First-principles data

crystal; space group; system; method; electron affinity [eV]
Zr(SeO3)2; P21/c; (001) surface, ending in Se (out of SeO) over O, O (out of SeO), O, Zr, O, SeO, O, O, SeO and O, from the bulk band edges; r²SCAN; 2.56